formula, symmetry, theory, λ, average distance an electron travels between collisions at 300 K [nm]
Al1 C4 Hf1 Ta2, "Pmmm, orthorhombic", r²SCAN, 0.573, 6.920
titanium nitride, -, r²SCAN, 0.754, 3.768
B2 Ir2 La1, "Fddd, orthorhombic", PBEsol, 0.561, 4.024